[DFT (PBEsol)] In₂Zn₂O₅ (#160), (112̄0) slab, slab thickness = 6.9 Å: ionization potential = 5.77 eV
[r2SCAN+rVV10] Y₂CS (#194), (112̄0) slab, slab thickness = 9.2 Å: ionization potential = 3.42 eV
[N12] Ni₂TiZrGe₂ (#160), (112̄0) slab, slab thickness = 8.1 Å: ionization potential = 3.49 eV
[DFT (PBEsol)] MnInI₃, thin (110)-oriented layer, approximately 8 Å thick, indexed in the ordered unit cell, with Br on the outermost I sites: ionization potential = 5.64 eV
[TPSS] Mg₃BN₃ (#123), (110) slab, slab thickness = 8.7 Å: ionization potential = 3.78 eV
[r2SCAN+rVV10] CrNaSe₂ (#160), (112̄0) slab, slab thickness = 7.4 Å: ionization potential = 4.65 eV
[DFT (r2SCAN)] CuNa₂CsS₂ (#139), (100) slab, slab thickness = 7.4 Å (remark: doubtful: the cells may differ in a second way, such as a distortion that only some of them made, so their differences needn't come from the stated change): ionization potential = 3.70 eV
[r2SCAN+D3(BJ)] ZnLiCl₃ (#12), ultrathin sheet, 2-layer stack: ionization potential = 8.16 eV
[DFT (LDA)] Ge₂Si (#4), (100) slab, H-passivated thin film, t = 11.7 Å: ionization potential = 5.06 eV
[DFT (PBEsol)] InGaSSe (Pmn21), (100) surface, 9.7 Å film: ionization potential = 5.63 eV
[hybrid DFT (HSE06)] Y₂GeCl₂, ultrathin sheet: ionization potential = 4.52 eV
[HSE06+D3] Sn2S3Se (C2/m), sheet, 1 layer: ionization potential = 6.87 eV